Computed values

r²SCAN gives CrB-type LaGa(010) surface (space group Cmcm) (La termination above Ga) a work function of 2.50 eV.